Calculated properties

[a mean-field microkinetic model on RPBE//rev-vdW-DF2 (worse than guessing on published processes)] thermal atomic layer deposition of MoSi2 on the Si-terminated (10-11) surface of hexagonal MoSi2 using Mo(CO)6 followed by SiH3CH3, doses: 10 Pa for 2 s then 100 Pa for 10 s, with 5 s purges (remark: this model missed its lab check; the model has no sink for the precursor's carbon, so any that stays limits growth; saturation is unsure, as dense layers rebuild the surface; no growth of MoSi2; that may be false, as this functional puts deposition too far uphill): net growth per cycle (GPC) of Mo at 100 °C = 0.00 atoms/nm², net growth per cycle (GPC) of Si at 100 °C = 0.00 atoms/nm², net growth per cycle (GPC) of Mo at 200 °C = 0.00 atoms/nm², net growth per cycle (GPC) of Si at 200 °C = 0.00 atoms/nm², net growth per cycle (GPC) of Mo at 300 °C = 0.00 atoms/nm², net growth per cycle (GPC) of Si at 300 °C = 0.00 atoms/nm²
[DFT-r2SCAN] amorphous In-Zn-O with In:Zn = 2:1, O atom (bonded to 1 In and 2 Zn; 2.08 Å from the defect) at an O vacancy (charge 0; the missing O was bonded to 2 In and 1 Zn; nearest metals In at 1.5 Å, In at 1.9 Å, Zn at 2.1 Å, Zn at 3.6 Å and In at 3.6 Å) (remark: not checked against measurements; a learned potential made the glass; includes a lasting rearrangement of the glass; with the core hole its sign may differ): initial-state chemical shift of the O 1s binding energy from its mean in the defect-free film = -0.29 eV, initial-state chemical shift of the O 1s XPS binding energy from the same atom's defect-free value = -0.03 eV
[ωB97M-V//ωB97X-D3(BJ)] reactant complex of the gas-phase ligand exchange Cu(dmap)2 + SiH3N(CH3)2 → Cu(N(CH3)2)(dmap) + SiH3OCH(CH2N(CH3)2)(CH3), doublet; dmap: 1-dimethylamino-2-propoxide (remark: not checked against measurements): ΔH_298 with respect to the isolated reactants = -32.4 kJ mol⁻¹
[r²SCAN+rVV10] hydroxylated α-cristobalite SiO2(101) (single silanols, 4.9 OH/nm²), reaction O-GeH3* + NH3 → O-GeH2(NH2)* + H2 (co-reactant's ligand exchange; following O-H* + Ge2H6 → O-GeH3* + GeH4; the grafted Ge is bonded to one O of the surface; GeH3 = germyl), simulation box cross-sectional area: 1.63 nm2: E_HOMO − E_vac of the slab before the reaction step = -7.93 eV, energy of the slab's lowest unoccupied state relative to the vacuum level before reaction = -1.46 eV, change in the slab's outward dipole per supercell on going from the initial surface to the saddle point = 0.29 e Å
[HSE06-D3(BJ)//r²SCAN+rVV10] amorphous HfO2 with 6.7 F/nm², etch step *HfF5 + *O + HF(g) + HF(g) → *HfF5-F + *O-H + HF(g) (HF splitting its H-F bond over HfF5 and O, with a second HF as the proton's relay), at a site where one Hf atom starts bonded to F at 1.89, F at 2.06, F at 2.09, F at 2.15, F at 2.16, O at 1.96 Å, 1.19 nm² cell (remark: not checked against measurements; an adsorbed atom ends beneath the surface; one patch of a glass that a learned potential made; one site of one small amorphous model; the surface is metastable, as it has a lower form): best-site net reaction energy including product desorption, relative to the separated reactants = -0.72 eV
[r²SCAN+rVV10] HfN/Hf0.5Zr0.5O2/HfN capacitor (polar Pca2_1 (001) film, (110) electrodes, short-circuited), film of 8 cation layers, ordered alloy, rock-salt HfN strained to the film lattice, abrupt monodomain model, polarization zero in cubic fluorite, planes indexed from the interface at the tail of P (remark: not checked against measurements; the electrode is strained by up to 5.1%): polar cation–anion offset (out of plane, cation plane no. 2) = 0.25 angstrom, polar cation–anion offset (out of plane, cation plane no. 3) = 0.27 angstrom, polar cation–anion offset (out of plane, cation plane no. 4) = 0.27 angstrom, polar cation–anion offset (out of plane, cation plane no. 5) = 0.27 angstrom, polar cation–anion offset (out of plane, cation plane no. 6) = 0.26 angstrom, polar cation–anion offset (out of plane, cation plane no. 7) = 0.21 angstrom
[DFT-r2SCAN] amorphous Ga-Zn-O with Ga:Zn = 1:1, O atom (neighbours Ga at 1.85 Å (which has 4 O), Zn at 1.93 Å (4 O), Zn at 2.09 Å (3 O), Zn at 2.13 Å (3 O); 3.22 Å from the defect) at an O vacancy (charge 0; the missing O was bonded to 1 Ga and 3 Zn; nearest metals Zn at 1.5 Å, Zn at 1.6 Å, Zn at 1.9 Å, Ga at 1.9 Å and Zn at 3.7 Å) (remark: such values missed their lab check; a learned potential made the glass): ¹⁷O quadrupolar coupling constant C_Q = 1.99 MHz, asymmetry parameter of the nuclear quadrupole interaction = 0.80
[DD-PBE0 on HSE06 geometries] α-aluminum(III) oxide (R-3c, #167), Al-site Ge complexed with Al-site Ca, charge -1, spin 1/2, about C3 symmetry, nucleus: O with 3 Al at 1.82 to 1.94 Å and 1 Ge at 2.05 Å, 2.05 Å from the atom with the most spin, mean of 3 alike (remark: this charge is never the stable one): isotropic part of the ¹⁷O hyperfine tensor = -134 MHz, axial component of the ¹⁷O hyperfine tensor, (A∥ − A_iso)/2 = -19.1 MHz, ¹⁷O quadrupole coupling constant = 2.43 MHz, integrated spin magnetization in the atom's Voronoi volume = 0.117 electrons
[HSE06 on r²SCAN geometries] amorphous In-Ga-O with In:Ga = 2:1, Ga atom (bonded to 4 O; 3.19 Å from the defect) at an O vacancy holding one H (charge +1; as H on metal; the missing O was bonded to 1 In and 2 Ga; nearest metals In at 1.6 Å, Ga at 1.9 Å, Ga at 3.2 Å, In at 3.2 Å and Ga at 3.3 Å) (remark: such values missed their lab check; a learned potential made the glass; includes a lasting rearrangement of the glass): ⁷¹Ga quadrupolar coupling constant C_Q = -21.6 MHz
[DFT-PBEsol] diffusion of the pair of substitutional W and a vacancy on Al sites along the (112)[1-10] symmetric tilt grain boundary in θ-CuAl2 (remark: not checked against measurements; the defect's lowest form includes an antisite, and might come apart): point-defect segregation energy from bulk CuAl2 (negative if exothermic) = -1.41 eV
[DFT-r2SCAN] 4H-carborundum, Si vacancy complexed with C-site F, 4H polytype, -3 charge state, Si site with 4 C neighbors at 1.88–1.89 Å and C site with 4 Si neighbors at 1.88–1.90 Å: mean QTAIM charge q(C) of 2 atoms 2.3 Å from the centre of the defect = -2.63 e, Si Bader charge (one atom, 2.4 Å from the defect center) = 2.85 e, Si Bader charge (one atom, 2.6 Å from the defect center) = 2.05 e, Si Bader charge (one atom, 2.7 Å from the defect center) = 2.02 e, C Bader charge (one atom, 2.7 Å from the defect center) = -2.64 e, Si Bader charge (one atom, 2.8 Å from the defect center) = 2.76 e
[r²SCAN with a full core hole] amorphous In-Ga-Zn oxide (In:Ga:Zn = 1:4:1), O atom (neighbours Ga at 1.85 Å (which has 5 O), Ga at 1.87 Å (4 O), In at 2.27 Å (6 O)), defect-free, quenched sample 3, 1 eV broadening, energy scale calibrated to ZnO's measured peak (remark: not checked against measurements; a learned potential made the glass): O K-edge absorption cross section at the 1st of 2 peaks = 0.99 Mb, cross section at the 2nd of 2 maxima in the O K-edge NEXAFS = 0.68 Mb
[BEEF-vdW on rescaled rev-vdW-DF2 geometries] Zr_Si defect 3.3 Å beneath the Ni/Si-terminated (010) surface of NiSi, c > a > b cell setting (remark: the same calculation in rev-vdW-DF2 missed its lab check on pure metals; metastable, as a structure with a displaced host atom lies lower): E_f(Zr_Si) with respect to solid Zr and Si = 0.34 eV, segregation energy relative to the equivalent site 5.0 Å below the surface (negative if this site is favored) = -0.55 eV
[HSE06-D3(BJ)//r²SCAN+rVV10] β-Ga2O3(010) slab with a fluorinated surface holding 11.6 F per nm², ligand transfer F* + AlCl(CH3)2 → Cl* + AlF(CH3)2, which hands Cl to a top Ga atom (originally bonded to 3 F and 2 O), periodic surface cell, 1.37 nm² in area (remark: not checked against measurements; the surface is metastable, as it has a lower form): ΔE_ads before reaction (negative if bound) = -2.27 eV, ΔE_rxn (separated reactants → adsorbed products, before desorption) = -2.16 eV
[ωB97M-V/C-PCM//B3LYP-D4] HF2⁻-induced Si-H bond rupture in the SiH(CH3)2-H cluster of hydrogen-rich SiC or SiCO in water, explicit solvation by 3 extra waters, 1 molar etchant, direct channel, not via an adduct (remark: this method missed its lab check): ΔG‡(25 °C, largest rise from reactants or any earlier minimum) = 95.4 kJ mol⁻¹, common logarithm of the transition-state theory (TST) rate per bond per second in 1 molar etchant at 25 °C = -3.9
[r²SCAN+rVV10//rev-vdW-DF2] Al(N(CH3)2)3 adsorbed on Al-terminated RuAl(100) precovered with 3.1 N(CH3)2 per nm², 1.61 nm² cell (remark: the same calculation in rev-vdW-DF2 missed its lab check on clean surfaces; the layer rearranges into a higher form than its reference, and a lower one may exist; the search may have missed a lower arrangement of the layer): adsorbate binding energy (negative = attractive) = -2.63 eV, shift in adsorption energy vs. the clean surface (positive if weaker) = 0.49 eV
[PBEsol on HSE06 geometries] wurtzite gallium mononitride (P63mc, #186), Ga-site Zn complexed with Ga-site B, charge 0, spin 1/2, about C1 symmetry, nucleus: Ga with 4 N at 1.94 to 1.96 Å, 3.5 Å from the atom with the most spin: ⁶⁹Ga quadrupole coupling constant = 3.21 MHz, integrated spin magnetization in the atom's Voronoi volume = -0.001 electrons
[r²SCAN+rVV10//rev-vdW-DF2] SiH3CH3(ads) → SiH2CH3(ads) + H(ads) on Si-terminated CoSi2(111), CO-precovered at 3.6 nm⁻², slab area 1.12 × 10⁻¹⁴ cm² per cell (remark: the same calculation in rev-vdW-DF2 missed its lab check on clean surfaces' barriers): activation energy from the adsorbed reactant = 0.52 eV, Ea of the reverse step, with the products adsorbed apart as the reference = 1.32 eV, coverage-induced shift of the transition-state energy from its clean-surface value, both relative to the gas phase = 0.20 eV
[HSE06 ΔSCF on r²SCAN+rVV10 geometries] clean diamond C(100)(2×1), symmetric-dimer reconstruction, C atom (in CH3; bonded to 3 H, and to C of the surface) of reacted SiMe3Cl (split into C2H6ClSi (on C) and CH3 (on C)), surface coverage 0.99 nm⁻² (remark: not checked against measurements; other products may be lower): C 1s binding energy shift relative to C bonded to 3 H and one Si in gas-phase SiMe3Cl = -0.34 eV
[DFT-r2SCAN] O vacancy with added 2 H near the interface of SiO2 on Si0.75Ge0.25(001) strained to Si, 0.3 Å deep in Si0.75Ge0.25, measured from interface 1 (remark: one site in one model; not checked against measurements): binding energy (positive if bound) relative to 2 separate atoms of interstitial H 8.3 Å into the Si0.75Ge0.25 (Fermi level at the VBM of Si0.75Ge0.25) = 3.01 eV, binding energy (positive if bound) relative to 2 separate atoms of interstitial H 8.3 Å into the Si0.75Ge0.25 (Fermi level at mid-gap of Si0.75Ge0.25) = 3.43 eV, binding energy (positive if bound) relative to 2 separate atoms of interstitial H 8.3 Å into the Si0.75Ge0.25 (Fermi level at the CBM of Si0.75Ge0.25) = 2.86 eV
[binary-encounter-Bethe (BEB) theory on G0W0 levels//ωB97X-D3(BJ)] gaseous BMe3(PMe3), name: trimethyl(trimethylphosphine)boron (remark: this method missed its lab check): peak electron-impact total ionization cross section (TICS) = 26.2 Å²
[HSE06 ΔSCF on r²SCAN+rVV10 geometries] bare (10-10) face of AlN, Cl atom (bonded to 2 Al of the surface) of reacted TaCl5 (split into Cl4Ta (on Al and N) and Cl (on Al)), surface coverage 1.08 nm⁻² (remark: its lab check passed, but had no case like this; other products may be lower): binding energy Eb of the chlorine 2p3/2 level with respect to the vacuum level of the surface without adsorbates (calibrated to one measured line) = 203.50 eV
[DFT-r2SCAN] ordered Hf0.5Zr0.5O2 (Pc, #7), Hf-site Ti complexed with O-site F, polar o-phase, (001) planes stacked Hf/Zr/Hf/Zr, q = +1, O site with 2 × d(Hf–O) of 2.04–2.13 Å and 1 × d(Zr–O) of 2.17 Å: O Bader charge (one atom, 5.0 Å from the defect center) = -1.33 e
[harmonic transition-state theory on RPBE//rev-vdW-DF2] the reaction Ru(acac)3* → Ru(acac)2* + acac* on Ru(0001) precovered with 13.2 Al per nm², 1.59 nm² cell, acac: acetylacetonate (remark: the surface itself rearranges; the search may have missed a lower arrangement of the layer; DFT didn't follow the whole path; may be too fast, as any rise to the separated fragments isn't counted): log10 of the probability of reaction per surface impingement from the gas at 300 °C = -22.1
[DFT-HSE06] hexagonal lanthanum sesquioxide (P-3m1, #164), La-site Sb, total magnetic moment 1 μB for q = -1 and 0 μB for q = -2, metastable configuration at q = -1 (remark: one charge is never the lowest (negative U); the host also self-traps holes; such barriers missed their lab check, and real ones can be far lower): classical thermal barrier for hole capture from the 1D configuration-coordinate model, starting charge state -2 = 1.75 eV, nonradiative hole capture barrier in the Marcus approximation, charge state -2 before capture = 1.14 eV
[DFT-HSE06] boron nitride (F-43m, #216), H in an interstitial position, total magnetic moment 1 μB for q = 0 and 0 μB for q = -1, metastable configuration at q = 0 (remark: such values missed their lab check): spectral width of the emission at T = 0 K (e⁻ capture, initial q = 0) = 0.54 eV, PL FWHM (0 K, hole capture, initial charge -1) = 0.82 eV
[rev-vdW-DF2] single scandium atom substituted into the titanium lattice 4.5 Å beneath the (0001) face (remark: magnetic, but relaxed without spin): vertical position of Sc above the clean surface's outermost atoms = -4.49 angstrom, off-center displacement of Sc = 0.04 angstrom, shortest Sc–Ti distance = 2.91 angstrom, Bader charge on Sc = 0.89 e, largest shift in a host atom's position = 0.12 angstrom
[optB88-vdW//rev-vdW-DF2] carbon-depositing step CH3C(C)CH* → CH3CCH* + C* on mixed aluminum/cobalt-terminated CoAl(110) (remark: not checked against measurements): reaction energy with each species adsorbed separately = -0.63 eV
[RPBE//r²SCAN+rVV10] Si(100)-(2×1), with one H on each dimer atom, reaction Si-H* + Ti(OMe)4 → Si-Ti(OMe)3* + MeOH (ligand exchange on a hydrogen-ended surface), 1.18 nm² cell (remark: not checked against measurements): ΔE_ads of the pre-reaction complex (negative when bound) = 0.50 eV, E(separated products) − E(separated reactants) = 1.20 eV, energy of the adsorbed products relative to the separated reactants, prior to desorption = 1.19 eV, ΔE for desorption of the volatile product = 0.01 eV
[HISS] alpha-quartz germanium(IV) oxide (P3121, #152), O-site S, spin-polarized, total moment 1 μB at charge state +1 and 0 μB at charge state 0 (remark: the same atoms are lower as another defect; this method missed its lab check): (+/0) thermodynamic transition level above the valence band edge = 2.21 eV, donor ionization energy (+/0) = 4.71 eV
[G0W0@ωB97X-D3(BJ)//ωB97X-D3(BJ)] gaseous MoF5(SH), name: pentafluoro(sulfanyl)molybdenum (remark: not checked against measurements): BE of occupied level 1 (levels counted from the highest, degeneracies grouped) = 11.3 eV, BE of occupied level 2 (levels counted from the highest, degeneracies grouped) = 12.2 eV, BE of occupied level 3 (levels counted from the highest, degeneracies grouped) = 14.6 eV, BE of occupied level 4 (levels counted from the highest, degeneracies grouped) = 14.6 eV, BE of occupied level 5 (levels counted from the highest, degeneracies grouped) = 15.0 eV, BE of occupied level 6 (levels counted from the highest, degeneracies grouped) = 15.1 eV
[PBE0-D3(BJ)/SMD//B3LYP-D4] the aqueous cleavage of the Ga-N bond of GaF2(H2O)-NHGa(OH)2(H2O) (a cluster model of GaN) by H3PO4, 3 further explicit waters, etchant at 1 mol/L, a path on which the metal first binds the new group (remark: this method missed its lab check; the change with temperature is unreliable; the metal has fewer neighbors than in many solids, so may react far more easily than its film; the metal may hold too few waters; ωB97M-V's barriers on metals are below measured ones; forms with a further bridge, which can be much lower, were left out): common logarithm of the transition-state theory (TST) rate per bond per second in 1 molar etchant at 80 °C = 3.6, common logarithm of the transition-state theory (TST) rate per bond per second in 1 molar etchant at 160 °C = 5.3